CoIr₅ [P6̄2m] by r2SCAN + SOC → orbital moment μL of Co with magnetisation parallel to [120] 0.031 Bohr magnetons, Co orbital magnetic moment (spin quantization axis along a) 0.028 Bohr magnetons